Formula & Symmetry & Case & Functional & Frequency of the most intense IR-active phonon from 770 to 1100 cm⁻¹ [cm⁻¹] & Integrated molar absorption coefficient of the strongest IR line from 770 to 1100 cm⁻¹ [km/mol per formula unit] & Volume-normalized sum of IR mode intensities from 770 to 1100 cm⁻¹ [km/mol per Å³] & Relative contribution of the most intense infrared peak in the range 770–1100 cm⁻¹ to the total intensity of the whole spectrum [%] & Maximum zone-center phonon frequency without the nonanalytic correction [cm⁻¹] \\
\hline
MgBe2AlN3 & P63mc & window: 770 1100 & r²SCAN & 988 & 738 & 12.67 & 10 & 1089 \\